MgLaCuGa$_2$ in I$\bar{4}$m2, tetragonal / AM05 / formation energy per atom: -0.40 eV atom⁻¹
IrSbTe in P2$_1$3, cubic / r2SCAN meta-GGA / formation energy per atom: -0.48 eV atom⁻¹
Mn5Si in R32 / r2SCAN meta-GGA (remark: doubtful) / formation energy per atom: -0.02 eV atom⁻¹
NiPtAl$_2$ in I$\bar{4}$m2, tetragonal / HSE06 hybrid DFT / formation energy per atom: -0.89 eV atom⁻¹
SrAg2GeS2Se2 in C2 / HSE06 hybrid DFT / formation energy per atom: -0.82 eV atom⁻¹
Cu2CdTiS2Se2 in C2 / optB88-vdW (remark: doubtful: it includes the strain energy of another functional's geometry) / formation energy per atom: -0.71 eV atom⁻¹
PrAuSi in P6$_3$mc, hexagonal / DFT (PBEsol) / formation energy per atom: -0.80 eV atom⁻¹
ordered Ca$_2$BO$_3$Br$_{0.5}$Cl$_{0.5}$ in P3m1, trigonal / r2SCAN meta-GGA / formation energy per atom: -3.00 eV atom⁻¹
Zr$_2$Hf$_3$Ir in R$\bar{3}$m, rhombohedral / HSE06 hybrid DFT (remark: doubtful: it includes the strain energy of another functional's geometry) / formation energy per atom: -0.37 eV atom⁻¹
Ir$_2$InSn in P4/mmm, tetragonal / PET-OMAD-S (machine-learned potential) / formation energy per atom: -0.05 eV atom⁻¹
TiRhCu in I4mm, tetragonal / r2SCAN-L / formation energy per atom: -0.47 eV atom⁻¹
ordered ZnGe$_{0.5}$Si$_{0.5}$As$_2$ in I$\bar{4}$, tetragonal / PET-OMAD-S+D3(BJ) (machine-learned potential) / formation energy per atom: -0.10 eV atom⁻¹
Ti$_2$PdNi$_3$Al$_2$ in P$\bar{4}$m2, tetragonal / r2SCAN meta-GGA / formation energy per atom: -0.65 eV atom⁻¹
Fr$_2$CaZnI$_6$ in P$\bar{3}$m1, trigonal / PET-MAD-S 1.6 (machine-learned potential) / formation energy per atom: -1.61 eV atom⁻¹
IrRu3 in Pmmm / PET-OMAD-S (machine-learned potential) / formation energy per atom: 0.05 eV atom⁻¹
ZnVAlO4 in Imma / DFT (PBEsol) / formation energy per atom: -2.37 eV atom⁻¹
ZnCd$_2$C$_3$N$_6$ in C2/m, monoclinic / DFT (PBEsol) / formation energy per atom: 0.04 eV atom⁻¹
GaAl3Sb2As2 in Pmm2 / DFT (PBEsol) / formation energy per atom: -0.23 eV atom⁻¹
BaLa2InN in P4/mmm / MS-B86bl / formation energy per atom: -0.66 eV atom⁻¹
VTiS$_3$Se in P3m1, trigonal / SCAN+rVV10 / formation energy per atom: -1.25 eV atom⁻¹
Mg$_2$ScGe in P4/mmm, tetragonal / HSE06 hybrid DFT / formation energy per atom: -0.38 eV atom⁻¹
Li$_3$Ru in P6$_3$/mmc, hexagonal / MACE-MPA-0 (machine-learned potential) / formation energy per atom: 0.37 eV atom⁻¹
Y$_3$IrNi$_2$ in P4/mmm, tetragonal / MACE-MPA-0 (machine-learned potential) / formation energy per atom: -0.52 eV atom⁻¹
Na2PbSnCl6 in R3 / r2SCAN+rVV10+SOC / formation energy per atom: -1.59 eV atom⁻¹